Q: What does optB88-vdW//rev-vdW-DF2 give for MoOBr4(a) → MoBr4(a) + O(a) on the Mo(321) facet (remark: the same calculation in rev-vdW-DF2 missed its lab check; only an estimate, as no saddle converged; further bonds break past the saddle)?
A: The Ea from the adsorbed reactant is 0.22 eV and the transition-state energy relative to the gas-phase reactant is -6.29 eV.

Q: What does RPBE//rev-vdW-DF2 give for the reaction SiH3N(CH3)2* → SiH2N(CH3)2* + H* on Ni-terminated δ-Ni2Si(100) (axes b < a < c) precovered with 1.3 iPr-amd per nm² (1.57 nm² cell, iPr-amd: N,N'-diisopropylacetamidinate) (remark: the surface itself rearranges; the layer rearranges into a higher form than its reference, and a lower one may exist)?
A: The Ea from the adsorbed reactant is 0.44 eV.

Task: estimate the optB88-vdW//rev-vdW-DF2 result for the reaction Ir(C2H4)(Cp)* → Ir(Cp)* + C2H4* on Ir(111) (remark: the same calculation in rev-vdW-DF2 missed its lab check; the barrier may be far too high, as the path may not begin at the reactant's lowest pose).
Answer: Ea from the adsorbed reactant 0.99 eV

Q: What does rev-vdW-DF2 give for the dissociation step Ti(CH3)Cl(a) → TiCl(a) + CH3(a) on the Si-terminated C49-TiSi2(021) slab (bulk cell with a < c < b) (remark: this method missed its lab check; the barrier may be too low, as DFT didn't follow the whole path)?
A: The Ea from the adsorbed reactant is 0.10 eV.

Q: What does rev-vdW-DF2 give for Ru–ligand bond scission in Ru(CH3C(CH2)CH3)F4* giving RuF4* + CH3C(CH2)CH3* over Al-terminated RuAl(100) (remark: this method missed its lab check; only an estimate, as no saddle converged)?
A: The Ea from the adsorbed reactant is 0.90 eV.

Task: estimate the r2SCAN+rVV10//rev-vdW-DF2 result for the reaction Cu(dmap)2* → Cu(CH3N(CH3)CH2CH(CH2)O)(dmap)* + H* on Al-terminated θ-CuAl2(001) precovered with 3.8 CH3 per nm² (1.83 nm² cell, dmap: 1-dimethylamino-2-propoxide) (remark: the same calculation in rev-vdW-DF2 missed its lab check on clean surfaces' barriers; the surface itself rearranges; the layer rearranges into a higher form than its reference, and a lower one may exist; the search may have missed a lower arrangement of the layer).
Answer: Ea from the adsorbed reactant 1.52 eV and transition-state energy relative to the gas-phase reactant -3.36 eV

Task: estimate the rev-vdW-DF2 result for CH3CH2CH2CH2(a) → CH3CH2CHCH2(a) + H(a) on the Ru(0001) facet (remark: this method missed its lab check).
Answer: Ea from the adsorbed reactant 0.12 eV

Task: estimate the optB88-vdW//rev-vdW-DF2 result for the reaction SiHCl2* → SiCl2* + H* on Si-terminated tetragonal MoSi2(112) (remark: the same calculation in rev-vdW-DF2 missed its lab check).
Answer: Ea from the adsorbed reactant 0.67 eV